First-principles data

According to hybrid DFT (HSE06), Zr substituting for Si in beta-N$_{4}$Si$_{3}$ (most favourable atomic arrangement for each defect charge) (remark: not checked against measurements) has an Ω$_{rel}$ at q = 0 of 12.6 Å^3, a dE_f/dε for biaxial strain in the (001) plane, tension positive, q = 0 of -257 meV/%, a strain derivative of the defect formation energy for uniaxial stress along [100] (tensile strain positive), charge state 0, minimum over defect orientations of -127 meV/% and a highest slope of formation energy vs. tensile strain among defect orientations, uniaxial stress along [100], charge 0 of -47 meV/%.
At the hybrid DFT (HSE06) level, a H interstitial next to N substituting for O in cubic O$_{3}$Y$_{2}$ (most favourable atomic arrangement for each defect charge) (remark: the pair may not be bound; not checked against measurements) shows a relaxation volume in charge state +3 with the Fermi level at the valence band maximum of 10.3 Å^3 and a relaxation volume in charge state +3 with the Fermi level at the conduction band minimum of 24.2 Å^3.